Computed values

spinel In2MnO4, Mn_In^{0} center, 28-atom cell | HSE03 | theoretical largest eigenvalue gap in the neighborhood of the Fermi level 1.681 eV | theoretical electronic gap between occupied and empty levels 1.681 eV | net spin magnetisation per cell 4 μB | maximum site-projected spin moment 4.541 μB
SnLiMg in F-43m, (110)-oriented surface, 11.2 Å film | DFT (LDA) | N(E) within ~0.2 eV of E_F 0.419 states/eV per atom
elemental iron in Fm-3m, (001)-oriented surface, 3.4 Å film | DFT (LDA) | N(E) within ~0.2 eV of E_F 0.976 states/eV per atom | spin polarisation of the electronic states near the Fermi level -43.05 % | maximum site-projected spin moment 2.513 μB
Al2CoRu in Fm-3m, Cu_Ru center, 1 in 8 | revPBE (remark: doubtful: it includes the strain energy of another functional's geometry) | substitution energy 0.64 eV